Computed values

Al4P3Sb (R3m) | PBEsol | length of lattice vector a 3.997 Å | length of lattice vector c 39.03 Å | density 2.975 g/cm3 | average nearest-neighbor distance ⟨d_NN⟩ 2.398 Å | average bond length from Sb to its 4 closest atoms 2.582 Å
TiNbO4 (010) surface (Cmmm), 13.5 Å thick layer | PBE+U (remark: doubtful: it includes the strain energy of another functional's geometry) | surface energy γ 0.58 J m⁻²
WVS4 (Amm2), neutral V-on-W antisite, under -3% of biaxial strain in the (10-10) plane, 24-atom cell, from the pure elements | r²SCAN+rVV10 (remark: doubtful: it includes the strain energy of another functional's geometry) | energy of formation -0.29 eV
MgCdTe2 (I-42d) | LDA | E_f -0.55 eV atom⁻¹